Calculated properties

Within scalar-relativistic r2SCAN, an isolated neutral Mn–Lu atom pair (for the lowest state found, signed by the polarity of the lutetium end) is found to have a dipole moment (0.7 Å apart) of -2.64 D, a dipole moment (0.8 Å apart) of -1.47 D, a dipole moment (0.9 Å apart) of -1.14 D, a dipole moment (1 Å apart) of -0.91 D, a dipole moment (1.1 Å apart) of -0.61 D and a dipole moment (1.2 Å apart) of -0.22 D. Within ωB97M-V//PBE0-D3(BJ), the gas-phase reaction Ti(C5Me5)H(OMe)2 → Ti(C5Me5)(OMe) + MeOH (remark: not checked against measurements; the saddle lies below the separated products; the program warned about an electronic state; the products need a change of spin) is found to have an activation enthalpy at 298 K (one step) of 222.3 kJ/mol, a Gibbs energy of activation at 298 K and 1 bar (one step) of 222 kJ/mol, a Gibbs energy of activation at 500 K and 1 bar (one step) of 221 kJ/mol and a Gibbs energy of activation at 700 K and 1 bar (one step) of 221 kJ/mol.